Formula & Space group & System & Theory & Remark & Result \\
\hline
CdGaSbSe & R3m & Vac_Sb & r2SCAN+rVV10 with HSE06 band edges & further charges may be stable & transition level (−/+) above E_v 0.31 eV; transition level (−/+) below E_c 0.66 eV; transition level (3−/−) above E_v 0.74 eV; transition level (3−/−) below E_c 0.23 eV \\
ordered Hf₀.₅Zr₀.₅O₂ & Pc & Sc_Hf–Mg_Hf complex, ordered mixed crystal & PBE0 & - & transition level (3−/−) above E_v 2.05 eV \\